{"formula": "InScO3", "sg": "P3m1", "case": "-2.4% biaxial strain in the (11-20) plane", "xc": "r2SCAN", "energy relative to the unstrained cell [meV/atom]": 9.496, "mean in-plane stress, positive in tension [GPa]": -5.123}
{"formula": "CuSnO2", "sg": "P4mm", "case": "-3% uniaxial strain along [100]", "xc": "PBE+D3(BJ)", "remark": "doubtful", "energy relative to the unstrained cell [meV/atom]": 5.811}
{"formula": "ordered TiSi0.625Ge0.375", "sg": "Pm", "case": "uniaxial [010] strain of +3%, laterally clamped", "xc": "MACE-MPA-0 (machine-learned potential)", "energy relative to the unstrained cell [meV/atom]": 7.639, "uniaxial stress, positive in tension [GPa]": 5.178}
{"formula": "Ta2NbVO10", "sg": "Pm", "case": "ε_biax = +2% in the (100) plane", "xc": "r2SCAN", "remark": "doubtful", "energy relative to the unstrained cell [meV/atom]": 13.85}
{"formula": "CdZnS2", "sg": "P3m1", "case": "+1% biaxial strain in the (0001) plane, other dimensions held", "xc": "Stillinger-Weber (force field)", "energy relative to the unstrained cell [meV/atom]": 2.621, "mean in-plane stress, positive in tension [GPa]": 1.862}
{"formula": "WSeTe", "case": "isolated sheet, ε_biax = +3% in plane", "xc": "r2SCAN", "energy relative to the unstrained cell [meV/atom]": 23.67, "mean in-plane stress, positive in tension [N/m]": 3.510}
{"formula": "Mg2SnGeO6", "sg": "Cm", "case": "ε_biax = -1% in the (100) plane", "xc": "PET-OMat-S (machine-learned potential)", "energy relative to the unstrained cell [meV/atom]": 1.477, "mean in-plane stress, positive in tension [GPa]": -1.992}
{"formula": "Li4H4SeSO10", "sg": "P1", "case": "uniaxial [100] strain of +1%, laterally clamped", "xc": "PBEsol", "energy relative to the unstrained cell [meV/atom]": -0.035, "uniaxial stress, positive in tension [GPa]": 0.518}
{"formula": "B5P3As2", "sg": "R3m", "case": "-1.5% [0001] uniaxial strain", "xc": "PBEsol", "energy relative to the unstrained cell [meV/atom]": 3.404, "uniaxial stress, positive in tension [GPa]": -5.832}
{"formula": "Ti2CrMoAl12", "sg": "P4/mmm", "case": "+1.5% [100] uniaxial strain", "xc": "MACE-MPA-0 (machine-learned potential)", "energy relative to the unstrained cell [meV/atom]": 1.004, "uniaxial stress, positive in tension [GPa]": 1.428}
{"formula": "CaZnCl4", "case": "isolated sheet, ε_biax = +3% in plane", "xc": "PBE", "energy relative to the unstrained cell [meV/atom]": 7.940, "mean in-plane stress, positive in tension [N/m]": 1.066}
{"formula": "ordered In0.5Ga0.5Sb", "sg": "P3m1", "case": "+1% [11-20] uniaxial strain", "xc": "PBE+D3", "energy relative to the unstrained cell [meV/atom]": 0.650, "uniaxial stress, positive in tension [GPa]": 0.629}